1. palladium silver phosphide Pd4AgP [#15]: r²SCAN Pd 4d PDOS at E_F (states/eV/Pd atom) 0.24, Ag 4d PDOS at E_F (states/eV/Ag atom) 0.067, P 3p PDOS at E_F (states/eV/P atom) 0.39
2. Zr2GaAl2 intermetallic [#43]: r²SCAN Zr 4d PDOS at E_F (states/eV/Zr atom) 0.80, Ga 4s PDOS at E_F (states/eV/Ga atom) 0.010, Ga 4p PDOS at E_F (states/eV/Ga atom) 0.11, Al 3p PDOS at E_F (states/eV/Al atom) 0.14